Compound; Case; Method; Remark; Cu 2p3/2 binding energy (referenced to the Fermi level, calibrated to one measured line) [eV]; ΔBE(Cu 2p3/2) vs. the substrate peak [eV]; Initial-state contribution to the substrate-referenced copper 2p3/2 binding-energy shift [eV]; Relaxation contribution to the Cu 2p3/2 chemical shift with respect to the substrate peak [eV]
bare Cu(100) slab; "surface Cu atom (bonded to 8 Cu, and to 2 C of the adsorbate; 0.2 Å above the adsorbate-free surface's top heavy atom) beside intact adsorbed hexafluoroacetylacetone (enol), adsorbed at an areal density of 0.99/nm²"; r²SCAN ΔSCF on r²SCAN+rVV10 geometries; its lab check passed, but had no case like this; 932.72; -0.09; -0.23; 0.14